First-principles data

## ZrTi (Amm2), (011) surface, ending in Ti over Ti and Zr and, on the other side, ending in 2 Zr over Zr
r²SCAN results
average surface energy: 1.90 J/m2
mean tensile surface stress τ (in-plane average): 2.0 N/m

## SbP3O9 (Cc), (31-2) surface plane, top layer O, then O and O and, on the other side, top layer SbO2, then O
r²SCAN results
average surface energy: 0.71 J/m2
mean tensile surface stress τ (in-plane average): 0.1 N/m

## LiIrB (Fddd), (001) surface, ending in 2 Li over Ir and, on the other side, ending in Ir over 2 B
r²SCAN results
average surface energy: 2.25 J/m2
mean tensile surface stress τ (in-plane average): 1.2 N/m

## Cu2HgSiSe3S (Cm), (11-1) surface, ending in half a plane of Hg over S and, on the other side, ending in half a plane of Hg over Se
r²SCAN results
average surface energy: 0.39 J/m2
mean tensile surface stress τ (in-plane average): -0.4 N/m

## YVOSe2 (C2/m), (001) surface, ending in Se over V and, on the other side, ending in Se over Y
r²SCAN results
average surface energy: 0.71 J/m2
mean tensile surface stress τ (in-plane average): 1.0 N/m

## HgIn4Te3 (Pmn2_1), (001) surface plane, top layer HgTe3, then 3 In and, on the other side, top layer In, then 3 In
r2SCAN+rVV10 results
average surface energy: 0.37 J/m2
mean tensile surface stress τ (in-plane average): 0.4 N/m

## TaFeB (P-62m), (10-10) surface plane, top layer half a plane of Fe, then B and, on the other side, top layer half a plane of Fe, then TaFeB
r²SCAN results
average surface energy: 3.59 J/m2
mean tensile surface stress τ (in-plane average): 3.1 N/m

## ordered Hf1.5Ti0.5N (Amm2), (011) surface plane, top layer Ti, then N and, on the other side, top layer Hf, then N
r²SCAN results
average surface energy: 2.78 J/m2
mean tensile surface stress τ (in-plane average): 2.8 N/m

## CaAuSi (Imm2), (001) surface plane, top layer half a plane of Ca, then 2 Au and, on the other side, top layer half a plane of Ca, then Ca and 2 Si
r²SCAN results
average surface energy: 1.19 J/m2
mean tensile surface stress τ (in-plane average): 0.5 N/m

## Ca2Ni4ZnP3 (P-4m2), (001) surface, ending in Ca over P and, on the other side, ending in Ni over ZnP
r²SCAN results
average surface energy: 1.51 J/m2
mean tensile surface stress τ (in-plane average): 0.7 N/m

## Ca2Ni3CuSi2 (P3m1), (10-10) surface plane, top layer half a plane of CaNi2, then CaNiCu and, on the other side, top layer half a plane of CaNi2, then 2 Si
r²SCAN results
average surface energy: 1.73 J/m2
mean tensile surface stress τ (in-plane average): 0.7 N/m

## YRu2Ge2 (I4/mmm), (001) surface plane, top layer Ge, then 2 Ru and, on the other side, top layer Y, then Ge
r²SCAN results
average surface energy: 1.37 J/m2
mean tensile surface stress τ (in-plane average): 0.4 N/m

## Al3TiN4 (Pm-3m), (100) surface plane, top layer AlTiN2, then Al2N2 and, on the other side, top layer Al2N2, then AlTiN2
r²SCAN results
average surface energy: 1.48 J/m2
mean tensile surface stress τ (in-plane average): 5.4 N/m

## MgAgAs-type ErPtSb, (311) surface plane, top layer half a plane of Er, then Pt and, on the other side, top layer half a plane of Er, then Sb
r²SCAN results
average surface energy: 1.46 J/m2
mean tensile surface stress τ (in-plane average): 0.4 N/m

## Ba2CaWO6 (I4/m), (001) surface plane, top layer O, then 2 Ba and, on the other side, top layer CaWO4, then O
r²SCAN results
average surface energy: 1.07 J/m2
position of filled surface states above the valence band edge: 1.02 eV
mean tensile surface stress τ (in-plane average): 1.4 N/m

## Hg3Se2S (Cc), (110) surface plane, top layer Se, then Hg, Se and Hg and, on the other side, top layer Hg, then Se, Hg and S
r2SCAN+rVV10 results
average surface energy: 0.41 J/m2
mean tensile surface stress τ (in-plane average): 0.1 N/m

## BaMg6Ag4 (P-6m2), (0001) surface plane, top layer BaMg3Ag, then Mg3Ag3 and, on the other side, top layer Mg3Ag3, then BaMg3Ag
r²SCAN results
average surface energy: 0.76 J/m2
mean tensile surface stress τ (in-plane average): 0.4 N/m

## SrHgPb (P6_3mc), (0001) surface plane, top layer Hg, then Pb and, on the other side, top layer Sr, then Pb
r²SCAN results
average surface energy: 0.62 J/m2
mean tensile surface stress τ (in-plane average): -0.2 N/m

## Sc5Bi4Te (I4/m), (110) surface plane, top layer ScBi, then ScBi, ScBi and ScBi and, on the other side, top layer ScTe, then ScBi
r2SCAN+rVV10 results
average surface energy: 0.91 J/m2
mean tensile surface stress τ (in-plane average): 0.8 N/m

## Ba3Er2Cu2PtO10 (C2/m), (001) surface plane, top layer half a plane of O, then Cu, ErO2, Ba, ErO2, Cu, 2 O and O and, on the other side, top layer half a plane of O, then BaO
r²SCAN results
average surface energy: 1.09 J/m2
position of filled surface states above the valence band edge: 0.46 eV
energy separation of unfilled surface states below the conduction-band bottom: 0.55 eV
mean tensile surface stress τ (in-plane average): 0.1 N/m

## ZnIrF6 (R-3), (0001) surface plane, top layer 3 F, then Ir and, on the other side, top layer Zn, then 3 F
r²SCAN results
average surface energy: 0.66 J/m2
mean tensile surface stress τ (in-plane average): -1.6 N/m

## CuAu-ordered GaSb0.5As0.5, (100) surface plane, top layer GaSb, then GaAs and, on the other side, top layer GaAs, then GaSb
r2SCAN+rVV10 results
average surface energy: 0.72 J/m2
mean tensile surface stress τ (in-plane average): 0.5 N/m

## YPt2B2C (I4/mmm), (101) surface, ending in Pt over B and, on the other side, ending in Y over Pt
r²SCAN results
average surface energy: 1.92 J/m2
mean tensile surface stress τ (in-plane average): 1.3 N/m

## YV2Al20 (Fd-3m), (111) surface plane, top layer 3 Al, then VAl3 and, on the other side, top layer Y, then 3 Al
r²SCAN results
average surface energy: 1.10 J/m2
mean tensile surface stress τ (in-plane average): 2.5 N/m

## La2PtCu (Pmc2_1), (010) surface plane, top layer LaCu, then LaCu and, on the other side, top layer LaPt, then LaPt
r²SCAN results
average surface energy: 0.93 J/m2
mean tensile surface stress τ (in-plane average): 1.1 N/m

## CoSn-type FeSn, (10-11) surface plane, top layer Sn, then FeSn and, on the other side, top layer 2 Fe, then Sn
r²SCAN results
average surface energy: 1.25 J/m2
mean tensile surface stress τ (in-plane average): 1.1 N/m

## ordered Sn0.25Ge0.5Si0.25 (I-42d), (101) surface plane, top layer Ge, then Sn and, on the other side, top layer Sn, then Ge
r²SCAN results
average surface energy: 1.08 J/m2
energy separation of unfilled surface states below the conduction-band bottom: 0.51 eV
mean tensile surface stress τ (in-plane average): 2.4 N/m

## Mg2Ni3Rh (R-3m), (0001) surface plane, top layer 3 Ni, then Mg and, on the other side, top layer Mg, then Rh
r²SCAN results
average surface energy: 1.77 J/m2
mean tensile surface stress τ (in-plane average): 1.2 N/m

## MgRu2Ga2 (P4/mbm), (110) surface plane, top layer 2 Mg, then Ru and, on the other side, top layer Ru, then Ga
r²SCAN results
average surface energy: 1.89 J/m2
mean tensile surface stress τ (in-plane average): 1.4 N/m

## LuTiSi (P4/nmm), (101) surface plane, top layer Lu, then Lu and, on the other side, top layer Ti, then 2 Si
r²SCAN results
average surface energy: 1.94 J/m2
mean tensile surface stress τ (in-plane average): 0.6 N/m

## Ho2Zn17 (R-3m), (0001) surface, ending in 3 Zn over 3 Zn and 3 Zn and, on the other side, ending in Zn over Ho2Zn6
r²SCAN results
average surface energy: 1.27 J/m2
mean tensile surface stress τ (in-plane average): 1.8 N/m

## NbBe12 (I4/mmm), (100) surface plane, top layer NbBe4, then Be and, on the other side, top layer Be, then Be and 4 Be
r²SCAN results
average surface energy: 2.52 J/m2
mean tensile surface stress τ (in-plane average): 1.6 N/m